{"compound": "free-standing (011) slab of polar orthorhombic (Pca21) Hf0.5Zr0.5O2 with 8 cation layers", "system": "spontaneous polarization along c, Hf/Zr/Hf/Zr plane sequence, 3 H2O/37 Å² adsorbed on each face, 1 H⁺/37 Å² shifted from the + face to the − face", "method": "r2SCAN+rVV10", "remark": "not checked against measurements", "vertical distance from cation layer 1 to cation layer 2, counted from the surface with positive bound charge [Å]": 1.649, "vertical distance from cation layer 2 to cation layer 3, counted from the surface with positive bound charge [Å]": 1.850, "vertical distance from cation layer 3 to cation layer 4, counted from the surface with positive bound charge [Å]": 1.758, "vertical distance from cation layer 4 to cation layer 5, counted from the surface with positive bound charge [Å]": 1.803, "vertical distance from cation layer 5 to cation layer 6, counted from the surface with positive bound charge [Å]": 1.771, "vertical distance from cation layer 6 to cation layer 7, counted from the surface with positive bound charge [Å]": 1.808}
{"compound": "free-standing (-111) slab of monoclinic (P21/c) ZrO2 with 5 cation layers", "system": "clean slab with optimized in-plane lattice vectors, areas as cleaved", "method": "r2SCAN+rVV10", "remark": "not checked against measurements", "cation-plane spacing d(1–2), numbered from the outermost plane, mean of top and bottom [Å]": 3.192, "cation-plane spacing d(2–3), numbered from the outermost plane, mean of top and bottom [Å]": 3.184}
{"compound": "free-standing (011) slab of polar orthorhombic (Pca21) HfO2 with 8 cation layers", "system": "polar along c, each face carrying 3 NH in place of 3 O per 37 Å²", "method": "r2SCAN+rVV10", "remark": "not checked against measurements", "vertical distance from cation layer 1 to cation layer 2, counted from the surface with positive bound charge [Å]": 1.500, "vertical distance from cation layer 2 to cation layer 3, counted from the surface with positive bound charge [Å]": 1.860, "vertical distance from cation layer 3 to cation layer 4, counted from the surface with positive bound charge [Å]": 1.903, "vertical distance from cation layer 4 to cation layer 5, counted from the surface with positive bound charge [Å]": 1.707, "vertical distance from cation layer 5 to cation layer 6, counted from the surface with positive bound charge [Å]": 1.772, "vertical distance from cation layer 6 to cation layer 7, counted from the surface with positive bound charge [Å]": 1.863}